DFT results

MnIr3 (P2/m) | r2SCAN | mean distance d_avg of the 12 nearest atoms from the Mn site 2.710 Å
Fe2Mn3Ni (C2/m) | PBEsol (remark: not the ground state; doubtful) | mean distance d_avg of the 12 nearest atoms from the Mn site 2.443 Å
Ta2Mn (P21/m) | r2SCAN | mean distance d_avg of the 12 nearest atoms from the Mn site 2.800 Å